DFT results

r2SCAN+rVV10 run on Br5ClCs2Sn [I4mm, tetragonal] finished: electron mass (in the ab plane) = 0.39 m_e, electron mass (along c) = 0.44 m_e
r2SCAN+rVV10 run on NiTe8Ti4 [C2/m, monoclinic] finished: electrons per atom (filled shells, Ni 3d) = 8.9, band centre from the Fermi level (filled shells, Ni 3d) = -1.88 eV, electrons per atom (filled shells, Ti 3d) = 2.9, band centre from the Fermi level (filled shells, Ti 3d) = -2.35 eV, electrons per atom (filled shells, Te 5s) = 1.8, band centre from the Fermi level (filled shells, Te 5s) = -11.62 eV